Simulation summary

| crystal | symmetry | case | functional | mean density of states in a window of roughly ±0.4 eV centred on E_F [states/eV per atom] |
|---|---|---|---|---|
| Ca2Rh3As | R-3m | neutral As-on-Rh antisite defect (AsRh), supercell of 24 atoms | r2SCAN | 0.456 |
| WSi2C3 | P3m1 | P substituting for C (next to 4 Si), 1 in 12 | PBEsol | 0.321 |
| Sr3PdGa3 | P-1 | neutral vacancy on the Ga sublattice (VGa) (next to 2 Ga), supercell of 28 atoms | r2SCAN | 0.660 |
| hexagonal pentaniobium trisilicide | - | Co replacing Si (CoSi), 1 out of 12 | r2SCAN+rVV10 | 0.657 |